optB86b-vdW gives NdTe2 (P4/nmm) a formation energy of -1.31 eV/atom.

rev-vdW-DF2 predicts that CaTiSiO5 (C2/c) has a formation energy of -3.22 eV/atom. When CaTiSiO5 (P21/c) is measured, the formation enthalpy is -3.3727 eV/atom (298 K).